Simulation summary

RaPbBr4 in R-3m
functional: r2SCAN
E<sub>f</sub>: -1.75 eV atom⁻¹

orthorhombic URbF<sub>4</sub> in No. 62
functional: r2SCAN
E<sub>f</sub>: -3.68 eV atom⁻¹

triclinic ordered Na<sub>0.5</sub>Li<sub>0.5</sub>SbO<sub>2</sub> in No. 2, compare: elements
functional: BEEF-vdW
energy of formation ΔE<sub>f</sub> at the BEEF-vdW level: -1.578 eV atom⁻¹
standard deviation σ<sub>BEEF</sub> of the formation energy E<sub>f</sub>: 0.179 eV atom⁻¹

hexagonal PaSi<sub>2</sub> in No. 191
functional: r2SCAN
mass density: 8.62 g/cm3
energy above the convex hull of competing phases: -107 meV per atom
cohesive energy of the solid: 5.76 eV atom⁻¹
electronic density of states at the Fermi level N(E<sub>F</sub>): 0.93 per eV per atom